Simulation summary

Task: estimate the harmonic transition-state theory on r²SCAN+rVV10//rev-vdW-DF2 result for Al(CH$_3$CH(CH$_2$)CH$_3$)2(C5H5)_ads → Al(CH$_3$CH(CH$_2$)CH$_3$)2_ads + C5H5_ads on the Al-terminated NiAl (100) surface (remark: the same calculation in rev-vdW-DF2 missed its lab check on barriers; a bond is so stretched that an adsorbate may be little more than its pieces; an adsorbate's ring lies on the surface, and has nearly left its metal; the barrier may be far too high, as the path may not begin at the reactant's lowest pose; the path may not begin at the reactant's pose).
Answer: log10(k$_f$/s⁻¹) at 200 °C -0.8, log10(k$_f$/s⁻¹) at 300 °C 1.6 and log10(k$_f$/s⁻¹) at 400 °C 3.3

Q: What does harmonic transition-state theory on RPBE//rev-vdW-DF2 give for the reaction Hf(NH2)CpCl2* → Hf(NH2)CpCl* + Cl* on Hf/N-terminated HfN(100)?
A: The log10(k$_f$/s⁻¹) at 200 °C is 9.8, the log10(k$_f$/s⁻¹) at 300 °C is 10.3 and the log10(k$_f$/s⁻¹) at 400 °C is 10.7.

Task: estimate the harmonic transition-state theory on rev-vdW-DF2 result for cyclo[C(CH$_3$)CCCHCH(O)]* + * → cyclo[C(CH$_2$)CCCHCH(O)]* + H* over Ir(100) (remark: this method missed its lab check on barriers).
Answer: log10(k$_f$/s⁻¹) at 200 °C 6.5, log10(k$_f$/s⁻¹) at 300 °C 7.6, log10(k$_f$/s⁻¹) at 400 °C 8.4 and log10 of the reverse rate coefficient in s⁻¹ per surface site at 300 °C, for unit coverages of the reacting species 6.1

Q: What does harmonic transition-state theory on r²SCAN+rVV10//rev-vdW-DF2 give for the reaction HCl* + O* → OH* + Cl* on Al-terminated Ni2Al3(10-11) (remark: the same calculation in rev-vdW-DF2 missed its lab check on barriers)?
A: The log10 of the site-normalized forward rate constant in s⁻¹ at unit coverages, 200 °C is 12.0, the log10 of the site-normalized forward rate constant in s⁻¹ at unit coverages, 300 °C is 11.9, the log10 of the site-normalized forward rate constant in s⁻¹ at unit coverages, 400 °C is 11.9 and the log10 of the reverse rate coefficient in s⁻¹ per surface site at 300 °C, for unit coverages of the reacting species is 0.2.

Q: What does harmonic transition-state theory on r²SCAN+rVV10//rev-vdW-DF2 give for SiHCl$_3$(ads) → SiCl$_3$(ads) + H(ads) on Mo$_3$Si(110) (Si termination, Cl precoverage 8.9 nm⁻²) (periodic surface cell of 1.35 square nanometres) (remark: the same calculation in rev-vdW-DF2 missed its lab check on clean surfaces' barriers; the layer rearranges into a higher form than its reference, and a lower one may exist; DFT didn't follow the whole path; may be too fast, as any rise to the separated fragments isn't counted)?
A: The log10(k$_f$/s⁻¹) at 200 °C is -18.0, the log10(k$_f$/s⁻¹) at 300 °C is -12.9, the log10(k$_f$/s⁻¹) at 400 °C is -9.3 and the log10(s$_r$) at 300 °C, with s$_r$ the reactive sticking coefficient without blocking by the layer is -25.7.

Q: What does harmonic transition-state theory on r²SCAN+rVV10//rev-vdW-DF2 give for the Langmuir–Hinshelwood step CH$_3$OH* + Cl* → CH$_3$O* + HCl* on the (0001) surface of Ru precovered with 5.9 Cl per nm² (periodic surface cell of 1.02 square nanometres) (remark: the same calculation in rev-vdW-DF2 missed its lab check on clean surfaces' barriers; the saddle has no imaginary mode on a rigid slab; the barrier may be too low, as DFT didn't follow the whole path; DFT didn't follow the whole path; the saddle is mainly another motion than the bond's breaking)?
A: The log10 of the site-normalized forward rate constant in s⁻¹ at unit coverages, 200 °C is -5.8, the log10 of the site-normalized forward rate constant in s⁻¹ at unit coverages, 300 °C is -2.7, the log10 of the site-normalized forward rate constant in s⁻¹ at unit coverages, 400 °C is -0.5 and the log10 of the reverse rate coefficient in s⁻¹ per surface site at 300 °C, for unit coverages of the reacting species is 5.9.

Q: What does harmonic transition-state theory on RPBE//rev-vdW-DF2 give for the reaction CHOH* → HCO* + H* on Al/Ru-terminated RuAl(110) (remark: further bonds break past the saddle)?
A: The log10(k$_f$/s⁻¹) at 200 °C is 8.9, the log10(k$_f$/s⁻¹) at 300 °C is 9.7, the log10(k$_f$/s⁻¹) at 400 °C is 10.3 and the log10 of the reverse rate coefficient in s⁻¹ per surface site at 300 °C, for unit coverages of the reacting species is 1.9.

Task: estimate the harmonic transition-state theory on RPBE//rev-vdW-DF2 result for NH$_2$NH(ads) → NH$_2$N(ads) + H(ads) on the Rh(100) surface.
Answer: log10(k$_f$/s⁻¹) at 200 °C 6.2, log10(k$_f$/s⁻¹) at 300 °C 7.7, log10(k$_f$/s⁻¹) at 400 °C 8.7 and log10 of the reverse rate coefficient in s⁻¹ per surface site at 300 °C, for unit coverages of the reacting species 4.2

Q: What does harmonic transition-state theory on optB88-vdW//rev-vdW-DF2 give for SiH$_3$Cl(ads) → SiH$_2$Cl(ads) + H(ads) on NbSi$_2$(10$\bar{1}$2) (Si termination, Cl precoverage 9.1 nm⁻²) (periodic surface cell of 1.53 square nanometres) (remark: the same calculation in rev-vdW-DF2 missed its lab check on clean surfaces' barriers; the surface itself rearranges; the layer rearranges into a lower form than its reference; an adsorbed state may be short-lived; the layer has a lower arrangement that the search missed; counts from the reactant's rearranged layer; the top may be too high, as its layer is in a higher form than the reactant's; the search may have missed a lower arrangement of the layer; may include a further rebuilding of the surface; the barrier may be far too high, as the top wasn't joined to the reactant; no saddle, as the path falls straight to the products)?
A: The log10(k$_f$/s⁻¹) at 200 °C is 2.3, the log10(k$_f$/s⁻¹) at 300 °C is 3.6 and the log10(k$_f$/s⁻¹) at 400 °C is 4.5.

Task: estimate the harmonic transition-state theory on optB88-vdW//rev-vdW-DF2 result for the reaction MoH2(EtCp)2* → MoH2(cyclo[C(CH2CH2)CHCHCHCH])(EtCp)* + H* on Mo(110) precovered with 9.1 NH per nm² (periodic surface cell of 1.75 square nanometres) (remark: the same calculation in rev-vdW-DF2 missed its lab check on clean surfaces' barriers; the layer rearranges into a higher form than its reference, and a lower one may exist; an adsorbate's ring lies on the surface, and has nearly left its metal; the layer has a lower arrangement that the search missed; the program warned about an electronic state; may be too fast, as any rise to the separated fragments isn't counted).
Answer: log10(k$_f$/s⁻¹) at 200 °C -0.3, log10(k$_f$/s⁻¹) at 300 °C 1.8 and log10(k$_f$/s⁻¹) at 400 °C 3.3

Q: What does harmonic transition-state theory on rev-vdW-DF2 give for the reaction Ti(N(CH3)2)3Cp(NH)* → Ti(N(CH3)2)3(Cp)* + NH* on N/Ti-terminated TiN(100) (remark: this method missed its lab check on barriers; a much lower path may exist)?
A: The log10(k$_f$/s⁻¹) at 200 °C is -4.0, the log10(k$_f$/s⁻¹) at 300 °C is -0.5, the log10(k$_f$/s⁻¹) at 400 °C is 2.1 and the log10 of the reverse rate coefficient in s⁻¹ per surface site at 300 °C, for unit coverages of the reacting species is 5.9.

Task: estimate the harmonic transition-state theory on RPBE//rev-vdW-DF2 result for the reaction Ni(CH2CHCH2)2* → Ni(CH2CHCH2)* + CH2CHCH2* on Ni-terminated δ-Ni2Si(100) (axes b < a < c) precovered with 22.9 Ni per nm² (periodic surface cell of 1.05 square nanometres) (remark: close to its periodic image, so may depend on the cell's size; an adsorbed state may be short-lived; no saddle, as the path falls straight to the products; may be too fast, as any rise to the separated fragments isn't counted).
Answer: log10(k$_f$/s⁻¹) at 200 °C 10.5, log10(k$_f$/s⁻¹) at 300 °C 10.9 and log10(k$_f$/s⁻¹) at 400 °C 11.1

Q: What does harmonic transition-state theory on optB88-vdW//rev-vdW-DF2 give for CH$_2$C(CH$_2$)NH* → CH$_2$C(CH$_2$)N* + H* on Al/Cu-terminated η2-CuAl(001) (axes b < c < a) (remark: the same calculation in rev-vdW-DF2 missed its lab check on barriers)?
A: The log10(k$_f$/s⁻¹) at 200 °C is -2.6, the log10(k$_f$/s⁻¹) at 300 °C is 0.3, the log10(k$_f$/s⁻¹) at 400 °C is 2.2 and the log10 of the reverse rate coefficient in s⁻¹ per surface site at 300 °C, for unit coverages of the reacting species is 1.5.

Task: estimate the harmonic transition-state theory on optB88-vdW//rev-vdW-DF2 result for the elementary step SiHCl$_3$* → SiCl$_3$* + H* on CoSi(100) (Co/Si termination, Si precoverage 13.7 nm⁻²) (periodic surface cell of 1.17 square nanometres) (remark: the same calculation in rev-vdW-DF2 missed its lab check on clean surfaces' barriers; may be too fast, as any rise to the separated fragments isn't counted).
Answer: log10(k$_f$/s⁻¹) at 200 °C 5.5, log10(k$_f$/s⁻¹) at 300 °C 6.7, log10(k$_f$/s⁻¹) at 400 °C 7.6 and log10 of the reaction probability per gas-surface collision at 300 °C -4.7

Task: estimate the harmonic transition-state theory on rev-vdW-DF2 result for the elementary step Al(CH$_3$)$_2$Cl* → Al(CH$_3$)$_2$* + Cl* on Al$_3$Sc(111) (Al/Sc termination, Br precoverage 7.7 nm⁻²) (periodic surface cell of 1.16 square nanometres) (remark: this method missed its lab check on clean surfaces' barriers; the saddle has no imaginary mode on a rigid slab; the saddle is mainly another motion than the bond's breaking; may be too fast, as any rise to the separated fragments isn't counted).
Answer: log10(k$_f$/s⁻¹) at 200 °C -0.2, log10(k$_f$/s⁻¹) at 300 °C 1.7 and log10(k$_f$/s⁻¹) at 400 °C 3.0

Task: estimate the harmonic transition-state theory on optB88-vdW//rev-vdW-DF2 result for the reaction Me-amd* → CH3NC(CH3)NCH2* + H* on Ni/Si-terminated NiSi(010) (axes b < a < c) (Me-amd: N,N'-dimethylacetamidinate) (remark: the same calculation in rev-vdW-DF2 missed its lab check on barriers; the barrier may be too low, as DFT didn't follow the whole path).
Answer: log10(k$_f$/s⁻¹) at 200 °C 1.5, log10(k$_f$/s⁻¹) at 300 °C 3.4, log10(k$_f$/s⁻¹) at 400 °C 4.8 and log10 of the reverse rate coefficient in s⁻¹ per surface site at 300 °C, for unit coverages of the reacting species -0.1